amorphous In-Ga-Zn oxide (In:Ga:Zn = 2:1:2), O atom (bonded to 2 In, 1 Ga and 1 Zn; 3.00 Å from the defect) at interstitial H (charge +1; as a hydroxyl; nearest metals In at 2.6 Å, Zn at 2.7 Å, In at 2.7 Å, In at 2.7 Å and In at 2.8 Å) / r²SCAN (remark: not checked against measurements; a learned potential made the glass; without the cell's charged background, about 0.2 eV higher per unit of positive charge; with the core hole its sign may differ) / O 1s binding energy shift in the initial-state approximation, relative to the O mean in the pristine film 0.08 eV / initial-state contribution to the O 1s binding energy shift, referenced to the same atom with no defect present 0.13 eV
La-substituted Al0.67Sc0.33N in the rocksalt structure (La cation-site fraction 8.33%), cell and ions relaxed to zero stress, single Al28Sc16La4N48 SQS cell / HSE06 on r2SCAN+rVV10 geometries (remark: not checked against measurements) / highest occupied level relative to that of the wurtzite phase, aligned at the anions 0.54 eV / ΔEc relative to wurtzite (anion-aligned) -0.93 eV
SiO2 (amorphous, dried, strained exposed Si, 1.4 free OH/nm²), reaction SiH3Me → SiCH5* + H* (SiH3Me = methylsilane), 1.45 nm² slab cell, gas phase at 10 Pa / transition-state theory on r2SCAN+rVV10 (remark: this method missed its lab check on sticking probabilities; one patch of a glass that a learned potential made; the product can fall back, so it assumes a further step that takes 1 s; the slab has a lower form; with estimated vibrations) / log10 of the net rate per site in s⁻¹ at 150 °C, ignoring competing reactions -0.3 / log10 of the net rate per site in s⁻¹ at 250 °C, ignoring competing reactions -0.2 / log10 of the net rate per site in s⁻¹ at 350 °C, ignoring competing reactions -1.3 / log10 of the net rate per site in s⁻¹ at 450 °C, ignoring competing reactions -2.9
amorphous In-Zn oxide (In:Zn = 1:3), O atom (of a hydroxyl; neighbours Zn at 1.95 Å (which has 4 O), Zn at 1.98 Å (4 O), In at 2.28 Å (4 O); H at 1.030 Å; 1.03 Å from the defect) at interstitial H (charge -1; as a hydroxyl; nearest metals Zn at 2.3 Å, Zn at 2.3 Å, Zn at 2.4 Å, Zn at 2.5 Å and Zn at 2.7 Å) / r2SCAN ΔSCF (remark: a learned potential made the glass; it may ionize in a larger cell; metals trap two of the electrons, and in HSE06 such forms are almost never as stable as charge +1; includes a lasting rearrangement of the glass; without the cell's charged background, about 0.2 eV higher per unit of positive charge) / O 1s chemical shift in binding energy, referenced to the average of all O sites in the defect-free film 0.57 eV
aqueous conversion of [Ge(C2H4NO2)(OH)3] (trigonal bipyramidal, singlet, ligand bound by 1 O on N and 1 carbonyl O, protonated at amide N) to [Ge(C2H4NO2)(OH)3(H2O)] (octahedral, singlet, ligand bound by 1 O on N and 1 carbonyl O, protonated at amide N), balanced by liquid water; ligand, in any protonation state: acetohydroxamate / LC-ωPBE-D3(BJ)/SMD//B3LYP-D4 with no outer waters (remark: not checked against measurements) / standard free energy change ΔG° at 25 °C 29.8 kJ mol⁻¹
low-density amorphous structure of InGaZnO4 at 5.24 grams per cubic centimetre, In atom (neighbours O at 2.02, 2.11, 2.13, 2.15 and 2.18 Å; nearest metal In at 3.10 Å; 4.56 Å from the defect) at interstitial H (charge 0; as H on metal; nearest metals Zn at 1.7 Å, Zn at 2.3 Å, Zn at 2.9 Å, Ga at 3.1 Å and In at 3.4 Å) / r²SCAN (remark: a learned potential made the glass; this form is never the stable one in HSE06) / s-channel spin population in the atom's projector augmented-wave sphere 0.001 electrons / spin-up minus spin-down p occupancy of the atom's PAW sphere 0.003 electrons / nd↑ − nd↓ in the atom's PAW sphere 0.002 electrons
CO2 on the (111) surface of rhodium precovered with 6.0 CO species per nm², surface cell area 1.01 nm² / RPBE//rev-vdW-DF2 (remark: the same calculation in rev-vdW-DF2 missed its lab check on clean surfaces) / adsorbate binding energy (negative = attractive) 0.13 eV / coverage-induced change in adsorption energy from the clean surface (positive if weaker) 0.03 eV
Si(111), with one OH on each top Si atom, surface O atom (bonded to Si, and to Si of the adsorbate; level with the adsorbate-free surface's top heavy atom) beside the adsorbed product of the step O-H* + SiMe3(NMe2) → O-SiMe3* + HNMe2, coverage 0.87 per nm² / PBEsol ΔSCF on r2SCAN+rVV10 geometries (remark: its lab check passed, but had no case like this; an idealized termination; the product may have lower forms) / oxygen 1s ionisation energy referred to the adsorbate-free surface's vacuum level after calibration against a single measured line 535.63 eV
gaseous SiH3(SH), name: (sulfanyl)silane / r2SCAN-D4//ωB97X-D3(BJ) (remark: not checked against measurements) / vertical IE 9.78 eV / adiabatic IE 9.56 eV
gas-phase dissociative ionization e⁻ + GaMePh → GaMe + Ph⁺ + 2 e⁻ / PBE0-D3(BJ)//ωB97X-D3(BJ) (remark: not checked against measurements) / thermodynamic energy threshold E_thr at 0 K 10.13 eV
nickel monoaluminide (space group Pm-3m), triaxial tension, σ1 = σ2 = σ3 / r²SCAN (remark: past the first instability in r2SCAN) / energy change ΔE from the unstrained state at 10% average linear strain 424.1 meV per atom / energy change ΔE from the unstrained state at 12% average linear strain 574.3 meV per atom / energy change ΔE from the unstrained state at 14% average linear strain 736.3 meV per atom / energy change ΔE from the unstrained state at 16% average linear strain 906.5 meV per atom / energy change ΔE from the unstrained state at 18% average linear strain 1081.8 meV per atom / energy change ΔE from the unstrained state at 20% average linear strain 1259.8 meV per atom
aluminum nitride, O at an interstitial site (O_i), charge -1, spin 1/2, about Cs symmetry, nucleus: Al with 4 N at 1.77 to 1.91 Å, 1.77 Å from the atom with the most spin / r2SCAN on HSE06 geometries (remark: this charge is never the stable one) / ∫(ρ↑ − ρ↓) dV over the atom's Voronoi cell -0.002 electrons
Cr adatom on free-standing 1L 1H-WS2 with a V_W + 3V_S defect complex of adjacent sites, cut from the upper face, adsorbed from below / r2SCAN+rVV10 / Bader effective charge of Cr, positive for electron loss 0.96 e / Hirshfeld spin population of Cr, N↑ − N↓ 2.75 μ_B / total magnetic moment 2 μ_B / d_min(Cr–S) 2.27 Å / d_min(Cr–W) 2.88 Å
clean Si0.5Ge0.5(001)-(2×1) strained to Si (−2.0%), reaction SiH3CH3(g) → SiH2CH3* + H* (dissociative adsorption) at the two atoms of one dimer (bare Ge and bare Ge), 2.36 nm² surface cell / r2SCAN+rVV10 (remark: this method missed its lab check on barriers; one random arrangement of the alloy) / Ea from the adsorbed state 0.64 eV / energy of the transition state above the separated reactants 0.12 eV / energy barrier of the reverse step 1.74 eV / Ea,overall (largest energy increase from any state to a later one) 0.64 eV
β-Si3N4(0001) with Si-H and NH surface densities of 6.0 and 6.0 nm⁻², reaction aniline → NHPh* + H* (by N-H scission, opening one of the surface's Si-N bonds), 1.50 nm² slab cell, gas phase at 10 Pa / transition-state theory on r2SCAN+rVV10 (remark: this method missed its lab check on sticking probabilities; with estimated vibrations) / base-10 logarithm of the Arrhenius A factor for reaction from the adsorbed precursor state in s⁻¹ at 250 °C 12.2 / log10 of the forward rate constant from the adsorbed state (s⁻¹) at 250 °C -6.8
molybdenum interstitial in amorphous GeO2, mean of per-cell minimum-energy sites / DD-PBE0 on r2SCAN geometries (remark: not checked against measurements; a learned potential made the glass; this method may prefer other sites) / transition level ε(3+/2+) measured from the VBM 3.51 eV / transition level ε(2+/1+) measured from the VBM 4.00 eV
purple plague (space group Fm-3m), fluorite structure, uniaxial tension along [100], all other stress components relaxed / r²SCAN / frequency of the softest non-translational phonon mode in a small supercell under 12.5% tensile strain (negative values denote imaginary modes) 1.62 THz / frequency of the softest non-translational phonon mode in a small supercell under 15% tensile strain (negative values denote imaginary modes) 1.59 THz
clean ZrN(100), surface N atom (bonded to 5 Zr; level with the surface's top heavy atom; one of 13 alike) / PBEsol ΔSCF on r2SCAN+rVV10 geometries (remark: its lab check passed, but had no case like this) / N 1s BE (vs. EF, one-point calibration to experiment) 397.11 eV / N 1s CLS relative to the substrate component -0.38 eV
gaseous Zr(OMe), name: methoxozirconium / ωB97M-V without VV10//ωB97X-D3(BJ) (remark: not checked against measurements) / orientationally averaged static electronic polarizability 20.1 Å^3
decomposition of adsorbed SiCl2CH3 to adsorbed CH3 and adsorbed SiCl2 on the Ir(111) surface / r2SCAN+rVV10//rev-vdW-DF2 (remark: not checked against measurements) / ΔE_rxn (species adsorbed separately) -0.23 eV
cubic scandium oxide, Cu dopant on a Sc site (CuSc), 8a site, CN = 6 (O), d_avg = 2.12 Å / r²SCAN (remark: the spin is unsure) / number of unpaired electrons (q = +2) 0.0 / number of unpaired electrons (q = +1) 1 / number of unpaired electrons (q = 0) 2 / number of unpaired electrons (q = -1) 1 / number of unpaired electrons (q = -2) 0.0 / μ_Cu in the PAW sphere at defect charge state q = +1 0.45 μ_B
TaBr5 on the hydroxylated (0001) face of alpha-phase Al2O3 bearing 15.3 bridging OH nm⁻², coverage 0.73 per nm², reacted: TaOHBr5 (with OH from the surface, unbound) / rev-vdW-DF2//r2SCAN+rVV10 (remark: not checked against measurements; other products may be lower) / adsorption energy of the reacted state relative to the gas-phase molecule (negative if exothermic) -1.19 eV
the reaction CH2C(C)CC(CH)CH2* + O* → CH2C(C)CC(CH)CH* + OH* on Ru(10-15) / rev-vdW-DF2 / length of the breaking C-H bond in the transition state 1.48 Å / transition-state H–O distance for the bond being formed 1.19 Å / imaginary frequency of the transition state (magnitude, rigid slab) 1426 cm-1 / net Bader charge on the adsorbate in the activated complex -2.00 e / ΔZPE‡ (forward) -0.17 eV
tantalum carbide (space group Fm-3m), chlorine trapped by the carbon vacancy, Cl with 6 Ta and 12 C neighbors / r²SCAN / QTAIM atomic charge q(Cl) -0.88 e / Bader atomic volume of chlorine 15.1 Å^3
breakup of the free negative ion AlH2F⁻ into AlH2 and F⁻ fragments / ωB97M-V//ωB97X-D3(BJ) (remark: not checked against measurements) / energy of dissociation at 0 K 3.72 eV
fivefold-coordinated site on the α-AlF3 (01-12) surface, ligand transfer F* + GeCl4 → Cl* + GeFCl3, which hands Cl to a top Al atom (originally bonded to 5 F), 1.92 nm² surface cell / RPBE//r2SCAN+rVV10 (remark: r2SCAN+rVV10 missed its lab check on barriers; a lower path may exist; the ligand ends on another atom) / overall energy barrier, desorption included (largest energy rise from any state to any later state) 0.93 eV
pristine Mo(110), C atom (in C10H14CuO4; bonded to 3 H and C, and to Mo of the surface) of the adsorbed product of the step Cu(acac)2 → Cu(acac)* + acac*, surface coverage 0.89 nm⁻² / r2SCAN ΔSCF on r2SCAN+rVV10 geometries (remark: not checked against measurements; the product may have lower forms) / C 1s binding energy shift relative to C bonded to 4 H in gas-phase CH4, with the work function of the adsorbate-free surface added -1.16 eV / initial-state contribution to ΔCEBE(C 1s) w.r.t. C bonded to 4 H in an isolated CH4 molecule, with the work function φ of the adsorbate-free slab added 2.45 eV / C 1s binding-energy shift due to final-state effects, relative to carbon bonded to 4 hydrogen atoms in gaseous CH4, after adding the work function of the surface without adsorbates -3.61 eV
hydrogenated amorphous silicon (a-Si:H) containing 10% hydrogen (H12Si108 supercell), reaction Si-H + H2O → Si-OH + H2 of one molecule with one Si-H bond, at one 1.49 Å bond picked as typical, with the attacked Si bonded to H at 1.49, H at 1.49, Si at 2.34 and Si at 2.36 Å, and the leaving H to 1 Si / r2SCAN+rVV10 (remark: not checked against measurements; a learned potential made the glass; some cells of the glass have a lower form) / pre-reaction complex (PRC) formation energy from the free gas molecule and the empty glass host 0.48 eV
the gas-phase dissociative electron attachment e⁻ + SiMe2I → SiMeI⁻ + CH3 / r2SCAN-D4//ωB97X-D3(BJ) (remark: not checked against measurements) / thermodynamic energy threshold E_thr at 0 K 1.14 eV
a-GaZnO (Ga:Zn = 1:1), O atom (bonded to 1 Ga and 3 Zn; 3.11 Å from the defect) at interstitial H (charge -1; as a hydroxyl; nearest metals Ga at 2.4 Å, Zn at 2.4 Å, Zn at 2.7 Å, Zn at 3.1 Å and Zn at 3.2 Å) / r²SCAN (remark: not checked against measurements; a learned potential made the glass; metals trap two of the electrons, and in HSE06 such forms are almost never as stable as charge +1; includes a lasting rearrangement of the glass; without the cell's charged background, about 0.2 eV higher per unit of positive charge; with the core hole its sign may differ) / O 1s binding energy shift in the initial-state approximation, relative to the O mean in the pristine film 0.29 eV / initial-state contribution to the O 1s binding energy shift, referenced to the same atom with no defect present 0.01 eV
gas-phase elimination of atomic oxygen from OsO3F⁺ yielding OsO2F⁺ / ωB97M-V//ωB97X-D3(BJ) (remark: not checked against measurements; unsure, as CCSD(T) disagrees) / energy of dissociation at 0 K 4.12 eV
slab model of the tetragonal ZrO2 (110) surface (P42/nmc, free-standing, 6 cation layers), indexed in a 3.6 × 3.6 × 5.2 Å basis, double-sided H2O adsorption, 1 per side per 26 Å² cell / HSE06 on r2SCAN+rVV10 geometries (remark: not checked against measurements; it may have no barrier to the lower form; sensitive to the arrangement of H; only metastable; the k-mesh can miss a band edge) / electron affinity from the bulk band edge for the surface with the higher vacuum level 2.23 eV / electron affinity measured from the bulk EC to the lower of the two surface vacuum levels 2.14 eV